Calculated properties

DFT (r2SCAN) predicts that TaNiRhPt [I-4m2] has an electric field gradient (EFG) Vzz at tantalum nuclei of -10.2 ×10²¹ V/m², a Ta-site field-gradient asymmetry parameter of 0.00, an abs(CQ) for Ta of 779 MHz, a max. NQR freq. (Ta) of 167 MHz, an electric field gradient (EFG) Vzz at nickel nuclei of -5.01 ×10²¹ V/m² and a Ni-site field-gradient asymmetry parameter of 0.00.
DFT (r2SCAN) predicts that La2Cu4Zn5 [Fmmm] has an ε1 at 633 nm of -5.6 and an optical dielectric constant (imaginary part, 633 nm) of 19.